Calculated properties

According to r2SCAN, a (0001)-oriented C$_{2}$Ge$_{2}$Nb$_{2}$Ta surface [P6$_{3}$/mmc, No. 194] has a specific surface energy of 1.07 J/m2.